First-principles data

Crystal  Space group  lab value  Functional  Result
Ni2CuSn4  R-3m  -  r2SCAN  crystallographic density Dx 8.331 g/cm3; mean distance to the closest neighbouring atom 2.576 Å; a-axis lattice constant 4.180 Å; unit-cell edge length c 25.91 Å; mean bond length between the Cu site and its 8 nearest neighbours 2.684 Å
TaW2Se4Te2  P3m1  -  r²SCAN+rVV10  crystallographic density Dx 8.899 g/cm3; mean distance to the closest neighbouring atom 2.624 Å; a-axis lattice constant 3.377 Å; unit-cell edge length c 21.15 Å; mean bond length between the Ta site and its 6 nearest neighbours 2.776 Å
C6H2Ga2Cl2O4  P-1, No. 2  -  r²SCAN+D3(BJ)  crystallographic density Dx 2.819 g/cm3; mean distance to the closest neighbouring atom 1.438 Å; a-axis lattice constant 4.734 Å; cell parameter along the b axis 6.140 Å; unit-cell edge length c 7.476 Å; mean bond length between the Ga site and its 2 nearest neighbours 1.926 Å
ordered In0.6Al0.4P  P4/mmm, No. 123  -  r2SCAN  crystallographic density Dx 4.475 g/cm3; mean distance to the closest neighbouring atom 2.492 Å; a-axis lattice constant 3.522 Å; unit-cell edge length c 16.55 Å; mean bond length between the Al site and its 5 nearest neighbours 2.584 Å
CuGaInO4  R3m, No. 160  -  r2SCAN  crystallographic density Dx 6.417 g/cm3; mean distance to the closest neighbouring atom 1.960 Å; a-axis lattice constant 3.395 Å; unit-cell edge length c 24.28 Å; mean bond length between the Cu site and its 4 nearest neighbours 1.971 Å
C  I4/mmm, No. 139  C (phase not stated): density 3.5 g/cm³ (293 K, higher of two allotrope values)  r²SCAN+D3(BJ)  crystallographic density Dx 2.741 g/cm3; mean distance to the closest neighbouring atom 1.483 Å; a-axis lattice constant 1.794 Å; unit-cell edge length c 9.045 Å; first-shell ⟨d⟩ at the C site 1.483 Å
Pt2Si4Zr3  C2/m, No. 12  -  r2SCAN  crystallographic density Dx 8.555 g/cm3; mean distance to the closest neighbouring atom 2.499 Å; a-axis lattice constant 9.939 Å; cell parameter along the b axis 4.045 Å; unit-cell edge length c 7.960 Å; angle β between the conventional lattice vectors a and c 109.7 °
HfPo  F-43m, No. 216  -  r2SCAN  crystallographic density Dx 8.846 g/cm3; mean distance to the closest neighbouring atom 2.869 Å; a-axis lattice constant 6.626 Å; minimum distance from Hf to any other atom 2.869 Å